Computed values

(0001)-oriented La2Pd6B surface (P-3m1), 21.2 Å slab by r²SCAN+SOC (remark: doubtful: it includes the strain energy of another functional's geometry) → surface energy 0.9 J/m²
(110)-oriented zircon-type PrCrO4 surface, 5.1 Å slab by PBEsol+SOC → surface energy 0.7 J/m²
SnGe4C (I-4m2), (100) surface, 3.8 Å film, hydrogen-capped by LDA → electron affinity 3.9 eV
KCd2F5 (Immm), neutral Cd vacancy defect, 32-atom cell, chemical potentials of the pure elements by PBEsol → defect formation energy 7.3 eV
(10-10)-oriented Y3IrAu2In3 surface (P-62m), 6.6 Å slab by r2SCAN → surface energy 1.3 J/m²
LN-type ZnSnO3, Re atom occupying a Zn lattice site, 1 in every 8 substituted by PBEsol → substitution energy 3.5 eV
Fe5IrCo8 (Amm2) by PBEsol → density of states within about 0.4 eV of the Fermi level 1.210 states/eV per atom, spin polarisation near the Fermi level -23.93 %, largest spin moment on one atom 2.520 μB, energy of mixing from Ir3Co4 and Fe3Co4 in the I4/mmm structure -9.409 meV/atom
PtPdS4 (P21/c), neutral Pt-on-Pd antisite, 24-atom cell, from the pure elements by rVV10 → defect formation energy -0.1 eV
(110)-oriented B2 ZrCo surface (Pm-3m), 11.1 Å slab by PBEsol (remark: not the ground state) → density of states within about 0.2 eV of the Fermi level 0.866 states/eV per atom, spin polarisation near the Fermi level 1.16 %, largest spin moment on one atom 0.148 μB
ordered Ga0.375Al0.625P0.625As0.375 (Cm), Cd atom occupying a Ga lattice site (site 3 of 3), 1 in every 6 substituted by HSE06 → substitution energy 1.7 eV
SrMgGaGe2 (I-4m2), neutral Mg-on-Ga antisite, 25-atom cell by HSE06 → density of states within about 0.4 eV of the Fermi level 0.309 states/eV per atom
AgAt (F-43m), (110) surface, 9.4 Å film by r2SCAN → electron affinity 3.9 eV
(001)-oriented YGaF6 surface (Fm-3m), 16.2 Å slab by r2SCAN → ionization potential 9.1 eV
NbNi3, (001) film, about 14 Å thick by PBEsol → lattice constant a 4.196 Å, lattice constant b 5.048 Å, mean distance to the nearest neighbour 2.472 Å, height between the outermost atoms 11.79 Å
RhAs (Pnma), (100) surface, 5.6 Å film by LDA (remark: doubtful: it includes the strain energy of another functional's geometry) → surface energy 2.0 J/m²
YZn2Ge2 (Cmcm) by PBEsol → density of states within about 0.2 eV of the Fermi level 0.293 states/eV per atom